Computed values

amorphous InGaZnO4 with 6.9 OH per nm², reaction OH* + aniline → NHPh* + H2O, 1.16 nm² cell, gas at 10 Pa by transition-state theory on HSE06-D3(BJ)//r²SCAN+rVV10 (remark: not checked against measurements; one patch of a glass that a learned potential made; other bonds change too; the slab has a lower form) -> E_A (Arrhenius) for volatile product desorption at 250 °C 0.84 eV, base-10 logarithm of the product desorption rate constant in s⁻¹ at 250 °C 9.0